Crystal, Symmetry, Theory, Result
Ba2BiZnO5, Cmc21, r2SCAN meta-GGA, unscreened plasma energy of free electrons 1.36 eV; least unscreened plasma energy over polarisations 0.35 eV; lowest plasmon 0.98 eV; interband onset 2.37 eV; width of clear window above plasmon 1.39 eV; sunlight absorbed by an opaque piece 84 %
monoclinic Cl2 I4 K2 Ti1, C2/m, r2SCAN+rVV10, theoretical least direct gap 0.99 eV; theoretical band gap with spin-orbit coupling 0.91 eV